Calculated properties

| Formula | Space group | Case | Method | Remark | Result |
|---|---|---|---|---|---|
| titanium disilicide | Fddd | B_i migration, along the fastest axis [010], indexed with a shortest and c longest, B2H6 and H2 each at 1 bar, dilute limit assumed, formation of compound phases excluded | r2SCAN+rVV10 + harmonic transition-state theory on rescaled r2SCAN geometries and vibrations | not checked against measurements; beyond the dilute limit, so only a formal value | base-10 logarithm of the permeability in atoms per meter per second at 100 °C -1.3; base-10 logarithm of the permeability in atoms per meter per second at 400 °C 11.8; base-10 logarithm of the permeability in atoms per meter per second at 800 °C 18.0 |
| the gas-phase reaction Ni(dmap)2 + NH3 → Ni(NH2)(dmap) + Hdmap | - | dmap: 1-dimethylamino-2-propoxo | ωB97M-V | a ground state's spin is unsure; spin-contaminated | transition-state imaginary wavenumber (magnitude) 982 cm^-1; dTS(N-H), breaking bond 1.213 angstrom; dTS(Ni-O), breaking bond 2.436 angstrom; length of the incipient O-H bond at the first-order saddle point 1.294 angstrom; length of the incipient Ni-N bond at the first-order saddle point 2.000 angstrom |
| amorphous In-Zn-O with In:Zn = 1:1 | - | O atom (bonded to 4 In; 3.31 Å from the defect) at interstitial H (charge -1; as a hydroxyl; nearest metals Zn at 2.7 Å, In at 2.7 Å, In at 2.8 Å, Zn at 2.8 Å and In at 3.0 Å) | r2SCAN meta-GGA | not checked against measurements; a learned potential made the glass; it may ionize in a larger cell; metals trap two of the electrons, and in HSE06 such forms are almost never as stable as charge +1; includes a lasting rearrangement of the glass; without the cell's charged background, about 0.2 eV higher per unit of positive charge; with the core hole its sign may differ | initial-state contribution to the O 1s binding energy shift from the average over O atoms in the defect-free film -0.12 eV; initial-state oxygen 1s core-electron binding energy minus that of the same atom without the defect -0.08 eV |
| a-SiO2 (4.1 OH/nm²) | - | reaction O-H* + MoO2Cl2 → O-MoO2Cl* + HCl at a full inhibitor layer of trimethoxy(phenyl)silane (bound by SiPh(OMe)3 + H* → SiC8H11O2* + CH4O; 2.1 per nm²), less one molecule per cell,, 1.45 nm² periodic slab model | ωB97M-V//r2SCAN+rVV10 | not checked against measurements; one patch of a glass that a learned potential made; the reference layer relaxed to a lower form; the slab has a lower form | transition-state energy relative to the separated reactants -0.14 eV; transition-state energy relative to the adsorbed state 0.88 eV; energy of the adsorbed products relative to the separated reactants -0.52 eV; net reaction energy with reactants and products at infinite separation -0.14 eV |
| amorphous InGaZnO4 | - | O atom (bonded to 1 In, 1 Ga and 2 Zn; 3.93 Å from the defect) at interstitial H (charge +1; as a hydroxyl; nearest metals Ga at 2.5 Å, Zn at 2.5 Å, Zn at 2.7 Å, Ga at 2.7 Å and Ga at 2.8 Å) | HSE06 on r2SCAN geometries | such values missed their lab check; a learned potential made the glass; includes a lasting rearrangement of the glass | ¹⁷O NMR quadrupolar coupling parameter C_Q -3.23 MHz |
| an O vacancy near the interface of amorphous HfO2 on amorphous In2O3 | - | 6.5 Å into the amorphous In2O3 from interface 1, total charge +2, reaction: H in the O vacancy + H on a nearby anion → the vacancy + H2 | HISS | one path at one site in one model; may include a change elsewhere in the stack; the products have a lower arrangement; not checked against measurements | reverse barrier 0.72 eV |
| gas-phase dissociative ionization e⁻ + NEt2 → CH3CHNCH2CH3 + H⁺ + 2 e⁻ | - | parent molecule: diethylaminyl radical | ωB97M-V//ωB97X-D3(BJ) | not checked against measurements | thermodynamic energy threshold E_thr at 0 K 14.72 eV |
| hydroxylated monoclinic HfO2(001), with 7.6 bridging OH per nm² | - | Hf atom (in Cl3Hf; bonded to 3 Cl, and to 3 O of the surface) of the adsorbed product of the step O-H* + HfCl4 → O-HfCl3* + HCl, coverage 0.95 per nm² | r2SCAN ΔSCF on r2SCAN+rVV10 geometries | not checked against measurements; the product may have lower forms; less sure for a transition metal in a compound | Hf 4f7/2 BE shift from Hf with 4 bonded Cl neighbors in HfCl4 vapor -2.33 eV; Hf 4f7/2 CLS in the initial-state approximation, relative to Hf bonded to 4 Cl in an isolated HfCl4 molecule -1.21 eV; final-state effect on the Hf 4f7/2 core-electron binding energy shift from Hf bonded to 4 Cl in gaseous HfCl4 -1.12 eV |
| diamond cubic elemental silicon | Fd-3m | substitutional As adjacent to a Si self-interstitial, charge state +1 | r2SCAN meta-GGA | such values missed their lab check; one k-point can split like atoms by about 0.3 eV; the frozen core may make Si's shifts 10 to 20% too large | initial-state Si 2p core-level binding energy shift relative to the pristine crystal for an atom 1.3 Å from the defect center 0.97 eV; initial-state Si 2p core-level binding energy shift relative to the pristine crystal for an atom 2.3 Å from the defect center 1.06 eV; initial-state Si 2p core-level binding energy shift relative to the pristine crystal for an atom 2.4 Å from the defect center 1.03 eV; initial-state Si 2p core-level binding energy shift relative to the pristine crystal for an atom 2.8 Å from the defect center 0.17 eV; initial-state Si 2p core-level binding energy shift relative to the pristine crystal for an atom 3.0 Å from the defect center 0.61 eV; initial-state ΔEB(Si 2p), defective minus perfect crystal, for a single atom 3.5 Å from the defect centre (lower signed value of 2 site types there) 0.56 eV |
| reaction SeH(SiH3)(g) + e⁻ → Se(SiH3)⁺(g) + H(g) + 2e⁻ | - | - | r2SCAN-D4//ωB97X-D3(BJ) | not checked against measurements | thermodynamic energy threshold E_thr at 0 K 12.33 eV |
| β-Si3N4(0001) with 6.0 NH2 and 6.0 NH per nm² | - | etch step (*N)2(*NH)SiH + HF(g) → (*N)2SiHF···*NH2 (HF adding across the Si-N back bond (to *NH)), 1.50 nm² cell | r2SCAN+rVV10 | - | out-of-plane dipole change per cell with the reaction products still adsorbed (relative to the surface before reaction, positive outwards) -0.17 e Å |
| Σ11 (332)[1-10] symmetric tilt grain boundary in diamond-cubic Ge | - | - | HSE06 hybrid DFT | not checked against measurements; may not be converged; may depend on the cell's size | work of separation per unit area 2.10 J/m^2 |
| cleavage of the Si–O bond by HF in water for the Si(OSiH3)3-OSiH3 cluster model of SiO2 | - | plus 3 explicit H2O, etchant conc. 1 M, proceeding associatively | ωB97M-V/C-PCM//B3LYP-D4 | this method missed its lab check | ΔG‡(25 °C, largest rise from reactants or any earlier minimum) 77.7 kJ mol⁻¹; log10(k_Eyring/s⁻¹) per bond at 25 °C with 1 mol/L etchant -0.8 |
| hexafluorobutadiene adsorbed on hydroxylated wurtzite ZnO(10-10), with 3.0 terminal OH, 3.0 bridging OH and 3.0 H2O per nm² | - | associative (non-dissociative) adsorption at 0.75 nm⁻² | rev-vdW-DF2//r2SCAN+rVV10 | not checked against measurements; at best metastable, as a reacted form is lower in r2SCAN+rVV10 | adsorption energy (negative if bound) -0.39 eV |
| splitting of adsorbed H2 into 2 adsorbed hydrogen atoms on the ruthenium (0001) surface bearing 2.5 acetylacetonate groups per square nanometer | - | 1.59 nm² cell, acac: acetylacetonate | harmonic transition-state theory on rev-vdW-DF2 | this method missed its lab check on clean surfaces' barriers | log10 kf(200 °C) in s⁻¹ 13.0; log10 kf(300 °C) in s⁻¹ 13.1; log10 kf(400 °C) in s⁻¹ 13.1; log10 of the reverse reaction rate per site in s⁻¹ at unit coverages and 300 °C 6.6; log10(sr) at 300 °C, with sr the reactive sticking coefficient without blocking by the layer 0.0 |
| BPSG dielectric containing three boron and two phosphorus atoms per 14 silicon atoms (represented by Si28B6P4O75) | - | reaction P=O + NH3 → P(NH2)-OH of one molecule with one P=O bond, reaction at one representative 1.45 Å bond, the attacked phosphorus lying 1.45, 1.56, 1.56 and 1.58 Å from its four bonded O atoms, the double-bonded oxygen joined to 1 P | r2SCAN+rVV10 | the glass is a bond-switching model | ΔE_ZPE at the TS (vs. free gas + empty glass) 0.01 eV; ZPE correction to ΔE_rxn (relative to the separated gas molecule and glass) 0.13 eV |
| the reaction SiIOC(CH3)(CHC(CH3)(O))* → SiOC(CH3)(CHC(CH3)(O))* + I* on Si-terminated CoSi2(111) | - | - | harmonic transition-state theory on RPBE//rev-vdW-DF2 | - | log10 kf(200 °C) in s⁻¹ 5.6; log10 kf(300 °C) in s⁻¹ 6.8; log10 kf(400 °C) in s⁻¹ 7.6; log10 of the reverse reaction rate per site in s⁻¹ at unit coverages and 300 °C 0.0 |
| two H at a single O vacancy site in amorphous In Ga Zn oxide with In, Ga and Zn in the atomic ratio 2:1:3 | - | site-averaged | HSE06 hybrid DFT | a learned potential made the glass; not checked against measurements; a larger cell would probably lower r2SCAN's barrier at some sites | smallest single-jump barrier from two H on metal atoms to one on a metal and one in an OH group in the 0 charge state 1.11 eV |
| anatase titania | - | Pt substituting for Ti | r2SCAN meta-GGA | the spin is unsure | no. of unpaired electrons for defect charge +4 2; no. of unpaired electrons for defect charge +3 3; no. of unpaired electrons for defect charge +2 2; no. of unpaired electrons for defect charge +1 1; no. of unpaired electrons for defect charge 0 0.0; no. of unpaired electrons for defect charge -2 0.0 |
| hafnon (hafnium orthosilicate) | - | H interstitial | DD-RSH-CAM | - | distance between H and its nearest neighbor O in the +1 charge state 0.98 angstrom; distance between H and its nearest neighbor Si in the -1 charge state 1.60 angstrom |
| tetragonal rutile stannic oxide | - | Sn vacancy adjacent to a H interstitial, charge -2, spin 1/2, about C1 symmetry, nucleus: H with 1 O at 0.98 Å, part of the defect, 3.44 Å from the atom with the most spin | HSE06 hybrid DFT | - | weakest principal component of the ¹H hyperfine interaction -1.80 MHz; ¹H principal hyperfine coupling constant (intermediate in magnitude) -1.92 MHz; largest-magnitude principal value of the ¹H hyperfine tensor 3.69 MHz |
| pristine NiAl (110) facet | - | C atom (bonded to O and Co; one of 2 alike) of intact adsorbed Co(CO)3(NO), 1.08 nm⁻² coverage | RPBE ΔSCF on r2SCAN+rVV10 geometries | not checked against measurements | XPS chemical shift of C 1s vs. C bonded to O and Co in the free Co(CO)3(NO) molecule, corrected by adding the adsorbate-free surface's work function -2.72 eV |
| SiGe (F-43m) with C replacing 3.12% of the Si atoms (7.3×10²⁰ cm⁻³) | - | neutral dopants arranged periodically in an ordered alloy, fixed undoped r2SCAN cell, without spin-orbit interaction | HSE06 on r2SCAN geometries | not checked against measurements | free carriers per dopant in the host bands 0.00; calculated host Eg without dopants 1.091 eV |
| N located at the Σ5 (001) twist grain boundary of fcc Cu | - | A = 0.64 nm² per solute | r2SCAN meta-GGA | not checked against measurements | free-surface segregation energy, ΔE_seg^FS, relative to interstitial solute in bulk Cu, for the lowest-energy site on either fracture surface (negative = segregation favored) -1.63 eV |